DFT results

Formula; Space group; Method; Lowest zone-center optical phonon frequency (negative if imaginary) [cm⁻¹]; 589 nm reflectivity [%]; RI at 589 nm; Optical constant k at λ = 589 nm; RI at 193 nm; Optical constant k at λ = 193 nm
Nb₂Pt; I4/mcm; PBEsol; 90.32; 60.01; 3.665; 3.860; 1.393; 2.163